Computed values

Crystal & Case & Theory & Remark & Shortest Ag–Ag bond length [Å] & Ag-Ag bond length (max) [Å] & d(Ag–Cl_ads) [Å] & d(Ag–Mo_ads) [Å] \\
\hline
bare (111)-oriented silver surface & surface Ag atom (bonded to 9 Ag, and to Cl and Mo of the adsorbate; level with the adsorbate-free surface's top heavy atom) beside the adsorbed product of the step MoCl5 → MoCl4* + Cl*, coverage 0.87 per nm² & r2SCAN+rVV10 & may be in another magnetic state; the product may have lower forms & 2.85 & 2.92 & 2.66 & 3.28 \\